{"compound": "trigonal Pb3Sn3S2Se4", "space_group": "No. 164", "method": "PBEsol", "ΔH_f [eV atom⁻¹]": -0.50}
{"compound": "α-zinc orthovanadate", "system": "point defect Hf_V, 1 in 4", "method": "PBEsol", "substitutional energy [eV]": 0.15}
{"compound": "orthorhombic Ta5B2Ge", "space_group": "No. 69", "system": "point defect Zr_Ta (4-fold site), 1 in 20", "method": "HSE06", "electronic DOS in a window of about ±0.4 eV centered on the Fermi energy [states/eV per atom]": 0.293}
{"compound": "rhombohedral intermetallic W3Mo3RuIr", "space_group": "No. 146", "method": "r2SCAN", "electronic DOS in a window of about ±0.4 eV centered on the Fermi energy [states/eV per atom]": 0.961}
{"compound": "FePd8", "space_group": "I4/mmm", "method": "PBEsol", "net magnetic moment μ [μB per atom]": 0.63}
{"compound": "orthorhombic In5GaP5Sb", "space_group": "No. 25", "system": "point defect v_In[0] (site 5 of 5), 24-atom cell", "method": "HSE06", "remark": "doubtful: the moment doesn't fit the electron count, so bands are partly filled on this k-mesh", "theoretical occupied-unoccupied gap [eV]": 0.000, "M_tot per cell [μB]": 1.75, "maximum atom-resolved spin moment [μB]": 0.400, "theoretical maximum gap around the Fermi energy [eV]": 0.218}
{"compound": "trigonal titanium tin platinum selenide TiSn2PtSe8", "space_group": "No. 156", "system": "point defect In_Sn (site 1 of 2), 1 in 6", "method": "rVV10", "remark": "doubtful", "M_tot per cell [μB]": 0.125, "maximum atom-resolved spin moment [μB]": 0.043}
{"compound": "tetragonal Nb5SiAs2 (100) surface", "space_group": "No. 140", "system": "10.0 Å film", "method": "optB88-vdW", "remark": "doubtful: it includes the strain energy of another functional's geometry", "surface energy [J m-2]": 1.98}